Calculated properties

crystal & symmetry & case & method & remark & result \\
\hline
ClO₃SeTm & Pnma, no. 62 & - & DFT-PBEsol & - & largest atomic spin magnetic moment 1.823 μ_B \\
Hf₃O & P6₃22, no. 182 & (112̄0) surface plane, 8.3 Å film & DFT-PBEsol & - & specific surface energy 2.61 J m⁻² \\
NbPb₂ & Fddd, no. 70 & - & DFT-HSE06 & - & E_form 0.08 eV/atom \\
B₆Co₂₁Mn₂ & Fm3̄m, no. 225 & Zn_Co defect (3-fold site), 1 in 21 & PET-OMat-S (machine-learned potential) & - & substitution energy E_sub 0.73 eV \\
C₄NbZr₄ & I4/m, no. 87 & (001) surface plane, 7.0 Å film & PET-OMat-S (machine-learned potential) & - & specific surface energy 1.60 J m⁻² \\
KPbIrH6 & P3m1 & Sn substituting for Ir, 25% Sn & DFT-r2SCAN & - & lattice parameter a 5.324 angstrom; cell length c 5.192 angstrom; average distance from the dopant site to its 6 nearest neighbors 1.888 angstrom; atomic volume change ΔΩ/Ω_0 7.103 % \\
Cl₄MoO & I4, no. 79 & - & M06-HF & - & calculated VBM–CBM gap 8.01 eV \\
AuCu₂Pd₅ & I4/mmm, no. 139 & Pt_Cu defect, 1 in 8 & DFT-HSE06 & - & N(E) within ~0.4 eV of E_F 0.580 states/eV per atom \\
Hf₂Se₆V & R3̄, no. 148 & - & DFT (LDA) & - & N(E) within ~0.4 eV of E_F 0.479 states/eV per atom; spin polarization near E_F 62.57 %; largest atomic spin magnetic moment 1.113 μ_B \\
Ca3Pt7Al2 & C2/m & neutral Pt vacancy (7-fold site), 36-atom cell, from the pure elements & DFT-HSE06 & doubtful: it includes the strain energy of another functional's geometry & E_form 2.55 eV \\
GaNb & I4₁/amd, no. 141 & (001) surface plane, 9.8 Å film & TM & - & N(E) within ~0.2 eV of E_F 0.407 states/eV per atom \\
BaRhPdSb2 & - & (100) film, about 9 Å thick (on the ordered crystal's own axes), with Co for the outermost Rh & DFT-HSE06 & - & net spin moment 0.18 μ_B/atom \\